## CuRh3 (Pm-3m)
rSCAN results
remark: doubtful: it includes the strain energy of another functional's geometry
mixing energy relative to Rh and Cu in the Fm-3m structure: 93.12 meV per atom